{"compound": "free pair of neutral lithium and gold atoms", "system": "lowest electronic state found, classical scattering, repulsive part of the potential, Au projectile on a stationary Li target, lab-frame energy", "method": "scalar-relativistic r2SCAN", "remark": "not checked against measurements", "nuclear stopping cross-section ε_n at an incident energy of 2938 eV [eV Å²]": 426, "nuclear stopping cross-section ε_n at an incident energy of 8814 eV [eV Å²]": 692, "nuclear stopping cross-section ε_n at an incident energy of 29381 eV [eV Å²]": 1050, "nuclear stopping cross-section ε_n at an incident energy of 88144 eV [eV Å²]": 1330}
{"compound": "an isolated pair of neutral Os and Bi atoms", "system": "lowest electronic state found, classical scattering by the repulsive part of the potential, Os striking Bi at rest, by laboratory energy", "method": "scalar-relativistic r2SCAN", "remark": "not checked against measurements", "nuclear stopping cross-section ε_n at an incident energy of 191 eV [eV Å²]": 582, "nuclear stopping cross-section ε_n at an incident energy of 573 eV [eV Å²]": 1160, "nuclear stopping cross-section ε_n at an incident energy of 1910 eV [eV Å²]": 2270, "nuclear stopping cross-section ε_n at an incident energy of 5731 eV [eV Å²]": 3940}
{"compound": "free pair of neutral aluminum and bismuth atoms", "system": "lowest electronic state found, classical scattering, repulsive part of the potential, Al projectile on a stationary Bi target, lab-frame energy", "method": "scalar-relativistic r2SCAN", "remark": "not checked against measurements", "nuclear stopping cross-section ε_n at an incident energy of 113 eV [eV Å²]": 96.7, "nuclear stopping cross-section ε_n at an incident energy of 339 eV [eV Å²]": 178, "nuclear stopping cross-section ε_n at an incident energy of 1129 eV [eV Å²]": 312, "nuclear stopping cross-section ε_n at an incident energy of 3387 eV [eV Å²]": 464}
{"compound": "free pair of neutral molybdenum and indium atoms", "system": "lowest electronic state found, classical scattering, repulsive part of the potential, In projectile on a stationary Mo target, lab-frame energy", "method": "scalar-relativistic r2SCAN", "remark": "not checked against measurements", "nuclear stopping cross-section ε_n at an incident energy of 220 eV [eV Å²]": 574, "nuclear stopping cross-section ε_n at an incident energy of 659 eV [eV Å²]": 1070, "nuclear stopping cross-section ε_n at an incident energy of 2197 eV [eV Å²]": 2010, "nuclear stopping cross-section ε_n at an incident energy of 6590 eV [eV Å²]": 3290}
{"compound": "free pair of neutral selenium and barium atoms", "system": "lowest electronic state found, classical scattering, repulsive part of the potential, Se projectile on a stationary Ba target, lab-frame energy", "method": "scalar-relativistic r2SCAN", "remark": "not checked against measurements", "nuclear stopping cross-section ε_n at an incident energy of 158 eV [eV Å²]": 398, "nuclear stopping cross-section ε_n at an incident energy of 473 eV [eV Å²]": 730, "nuclear stopping cross-section ε_n at an incident energy of 1575 eV [eV Å²]": 1310, "nuclear stopping cross-section ε_n at an incident energy of 4725 eV [eV Å²]": 2060}
{"compound": "an isolated pair of neutral He and Sn atoms", "system": "lowest electronic state found, classical scattering by the repulsive part of the potential, Sn striking He at rest, by laboratory energy", "method": "scalar-relativistic r2SCAN", "remark": "not checked against measurements", "nuclear stopping cross-section ε_n at an incident energy of 3066 eV [eV Å²]": 345, "nuclear stopping cross-section ε_n at an incident energy of 9197 eV [eV Å²]": 508, "nuclear stopping cross-section ε_n at an incident energy of 30658 eV [eV Å²]": 692, "nuclear stopping cross-section ε_n at an incident energy of 91975 eV [eV Å²]": 768}
{"compound": "an isolated pair of neutral Ti atoms", "system": "lowest electronic state found, classical scattering by the repulsive part of the potential, Ti striking Ti at rest, by laboratory energy", "method": "scalar-relativistic r2SCAN", "remark": "not checked against measurements", "nuclear stopping cross-section ε_n at an incident energy of 200 eV [eV Å²]": 305, "nuclear stopping cross-section ε_n at an incident energy of 600 eV [eV Å²]": 550, "nuclear stopping cross-section ε_n at an incident energy of 2000 eV [eV Å²]": 971, "nuclear stopping cross-section ε_n at an incident energy of 6000 eV [eV Å²]": 1380}
{"compound": "an isolated pair of neutral P and In atoms", "system": "lowest electronic state found, classical scattering by the repulsive part of the potential, P striking In at rest, by laboratory energy", "method": "scalar-relativistic r2SCAN", "remark": "not checked against measurements", "nuclear stopping cross-section ε_n at an incident energy of 127 eV [eV Å²]": 164, "nuclear stopping cross-section ε_n at an incident energy of 381 eV [eV Å²]": 302, "nuclear stopping cross-section ε_n at an incident energy of 1270 eV [eV Å²]": 532, "nuclear stopping cross-section ε_n at an incident energy of 3809 eV [eV Å²]": 765}
{"compound": "an isolated pair of neutral O and Ar atoms", "system": "lowest electronic state found, classical scattering by the repulsive part of the potential, Ar striking O at rest, by laboratory energy", "method": "scalar-relativistic r2SCAN", "remark": "not checked against measurements", "nuclear stopping cross-section ε_n at an incident energy of 350 eV [eV Å²]": 292, "nuclear stopping cross-section ε_n at an incident energy of 1049 eV [eV Å²]": 520, "nuclear stopping cross-section ε_n at an incident energy of 3497 eV [eV Å²]": 755, "nuclear stopping cross-section ε_n at an incident energy of 10491 eV [eV Å²]": 895}
{"compound": "free pair of neutral copper and xenon atoms", "system": "lowest electronic state found, classical scattering, repulsive part of the potential, Xe projectile on a stationary Cu target, lab-frame energy", "method": "scalar-relativistic r2SCAN", "remark": "not checked against measurements", "nuclear stopping cross-section ε_n at an incident energy of 307 eV [eV Å²]": 595, "nuclear stopping cross-section ε_n at an incident energy of 920 eV [eV Å²]": 1140, "nuclear stopping cross-section ε_n at an incident energy of 3066 eV [eV Å²]": 2150, "nuclear stopping cross-section ε_n at an incident energy of 9198 eV [eV Å²]": 3390}